AuPdTi2 [Pmm2, orthorhombic] | PET-MAD-S 1.6 (machine-learned potential) | average volume per atom 16 Å3/atom
CdHgS2 [P3m1, trigonal], +0.75% isotropic strain within the (0001) plane | DFT (PBEsol) | length of lattice vector a 4.181 angstrom | c-axis length 6.703 angstrom | density 6.171 g/cc | mean nearest-neighbour distance 2.541 angstrom | shortest Hg–neighbor distance in the first coordination shell 2.550 angstrom | maximum first-shell bond length around mercury 2.560 angstrom